Calculated properties

diantimony tritelluride, free-standing 2D crystal
functional: r²SCAN
ionization potential: 5.14 eV

Hf2PtS5Se, sheet
functional: BLYP
remark: doubtful
ionization potential: 5.74 eV

CdI2, sheet
functional: MS2
ionization potential: 6.56 eV

tungsten(IV) telluride, free-standing 2D crystal
functional: HSE03
ionization potential: 4.93 eV

In2SeS, free-standing 2D crystal, +1.5% in-plane biaxial strain
functional: PBE
remark: doubtful
ionization potential: 5.96 eV

Hf6S10TeSe, free-standing 2D crystal, +2% in-plane biaxial strain
functional: PW91
ionization potential: 6.09 eV

burnt lime, free-standing 2D crystal
functional: PW91
ionization potential: 3.46 eV

hafnium titanium sulfide HfTiS4, free-standing 2D crystal
functional: r²SCAN
ionization potential: 6.44 eV

GeBiSbTe4, free-standing 2D crystal
functional: PBE
ionization potential: 5.08 eV

Bi4Se3Te3, free-standing 2D crystal, cell parameters taken from Bi4S3Te3
functional: PBE+D4
ionization potential: 5.59 eV

hafnium(IV) selenide, free-standing 2D crystal
functional: HSE06
ionization potential: 6.10 eV

magnesium dibromide, free-standing 2D crystal
functional: r²SCAN
ionization potential: 7.77 eV